DFT results

Within r²SCAN+rVV10, a freestanding (101)-oriented tetragonal HfO2 (P42/nmc) thin film with a thickness of 8 cation layers (indexed on a 3.6 × 3.6 × 5.2 Å cell, in-plane lattice relaxed, with areas as cut, bare) (remark: not checked against measurements; the film left that phase as it relaxed, and what it became depends on the search) is found to have an avg. bond length (cation layer no. 1 from the surface, top/bottom avg.) of 2.131 Å, an avg. bond length (cation layer no. 2 from the surface, top/bottom avg.) of 2.118 Å, an avg. bond length (cation layer no. 3 from the surface, top/bottom avg.) of 2.117 Å and an avg. bond length (cation layer no. 4 from the surface, top/bottom avg.) of 2.117 Å.
Within r²SCAN+rVV10, a slab model of the orthorhombic Pca21 ZrO2 (111) surface (free-standing, 10 cation layers) (polar axis c, bare) (remark: not checked against measurements) is found to have a mean nearest-neighbor cation–anion distance in cation layer 1 from the polarization's positive face of 2.112 Å, a mean nearest-neighbor cation–anion distance in cation layer 2 from the polarization's positive face of 2.139 Å, a mean nearest-neighbor cation–anion distance in cation layer 3 from the polarization's positive face of 2.141 Å, a mean nearest-neighbor cation–anion distance in cation layer 4 from the polarization's positive face of 2.139 Å, a mean nearest-neighbor cation–anion distance in cation layer 5 from the polarization's positive face of 2.138 Å and a mean nearest-neighbor cation–anion distance in cation layer 6 from the polarization's positive face of 2.138 Å.